With rev-vdW-DF2//r²SCAN+rVV10, we obtain for the reaction [C6H5N]H* + NiCp2 → [C6H5N]Ni(C5H5)* + CpH (NiCp2 = bis(cyclopentadienyl)nickel) at a full inhibitor layer of aniline (bound by aniline → C6H6N* + ½ H2; 4.5 per nm²), less one molecule per cell, on bare TiN(100) (1.78 nm² cell) (remark: not checked against measurements) a reaction energy between isolated reactants and isolated products of 0.53 eV. With rev-vdW-DF2//r²SCAN+rVV10, we obtain for an inhibitor layer of (dimethylamino)trimethylsilane (bound by SiMe3(NMe2) + H* → SiC3H9* + C2H7N) on surface-hydroxylated (-111)-oriented monoclinic HfO$_{2}$ carrying 2.3 terminally bound and 2.3 bridged OH per nm² (1.31 nm² cell) (remark: r2SCAN+rVV10 missed its lab check on layers' densities and losses) a saturated surface coverage, with filling stopped when sites run out or the energy gain per further molecule is more than 0.5 eV below that of the first of 3.1 molecules per nm². With transition-state theory on r²SCAN+rVV10, we obtain for the reaction Ru(EtCp)2 → C14H17Ru* + H* (by C-H scission; Ru(EtCp)2 = bis(ethylcyclopentadienyl)ruthenium) at a full inhibitor layer of benzoic acid (bound by PhCOOH → C7H5O2* + ½ H2; 1.9 per nm²), less one molecule per cell, on bare ruthenium(0001) (1.57 nm² cell, gas at 10 Pa) (remark: not checked against measurements; an unconfirmed saddle; the inhibitors move aside, over an unknown barrier; with estimated vibrations) an Arrhenius activation energy of the reaction from the adsorbed state at 250 °C of 0.93 eV, a log10 of the frequency factor for reaction of the adsorbed molecule in s⁻¹ at 250 °C of 13.1, a log10 of the surface reaction rate constant relative to the adsorbed state, k in s⁻¹, T = 250 °C of 4.2 and a log10 of the reaction probability per surface collision at 250 °C of 0.0. Calculations on the reaction C2H6Si* → CH3* + CH3Si* at a full inhibitor layer of dichlorodimethylsilane (bound by SiMe2Cl2 → SiC2H6* + 2 Cl*; 2.0 per nm²) on bare W(110) (1.48 nm² cell) with r²SCAN+rVV10 (remark: other bonds change too) yield a d$_{TS}$(Si–C) of the bond cleaved in the reaction of 2.36 Å, a TS imaginary frequency (lower bound) of 184 cm⁻¹ and a zero-point energy correction to the activation energy of -0.03 eV. With transition-state theory on rev-vdW-DF2//r²SCAN+rVV10, we obtain for the reaction OMe* + MoOCl4 → Cl* + MoOCl3(OMe) on low-cristobalite SiO$_{2}$(101) carrying 4.9 surface-bound OCH$_{3}$ species per nm² (1.63 nm² cell, gas at 10 Pa) (remark: this method missed its lab check on sticking probabilities) an Arrhenius activation energy of the reaction from the adsorbed state at 250 °C of 1.24 eV, a log10 of the surface reaction rate constant relative to the adsorbed state, k in s⁻¹, T = 250 °C of -0.1, a log10(k_−1/s⁻¹) for the reverse step at 250 °C of 1.7 and a log10 of the reaction probability per surface collision at 250 °C of -13.7. Calculations on the reaction [C4H3S]* + HfCp(NMe2)3 → NMe2* + [C4H3S]Hf(C5H5)(NMe2)2* (HfCp(NMe2)3 = (cyclopentadienyl)tris(dimethylamido)hafnium) at a full inhibitor layer of thiophene (bound by thiophene → C4H3S* + ½ H2; 4.7 per nm²) on bare copper(111) (1.48 nm² cell) with optB88-vdW//r²SCAN+rVV10 (remark: not checked against measurements; a structure isn't fully relaxed; from a constrained structure, not a true saddle) yield an energy of the transition state with respect to the separated reactants of 3.02 eV and a transition-state energy relative to the adsorbed state of 3.85 eV.